Q: What does r2SCAN meta-GGA give for hexagonal B2HoRu3 [P6/mmm, No. 191]?
A: The density is 10.45 g/cm³, the energy above competing phases is -7 meV/atom and the states at Fermi level is 0.59 per eV per atom.

Task: estimate the r2SCAN meta-GGA result for a (10-10)-oriented surface of hexagonal PbPd [P6_3/mmc, No. 194].
Answer: surface energy 0.75 J/m²